First-principles data

DFT-r2SCAN run on Li substituted at the Ta position in non-crystalline Ta50N32O18, average over sites (remark: a learned potential made the glass) finished: Bader partial charge of lithium = 0.86 e, atomic volume of Li from Bader analysis = 2.9 Å^3, magnetic moment on Li = 0 Bohr magnetons, separation of the lithium atom from its closest neighbor = 1.96 Å
DFT-r2SCAN run on wurtzite AlN in P63mc, C-for-N substitution next to a Li-for-Al substitution, charge -1, atom: Li with 3 N at 1.94 to 1.95 Å and 1 C at 2.49 Å, part of the defect finished: ground-state Bader charge of Li = 0.82 e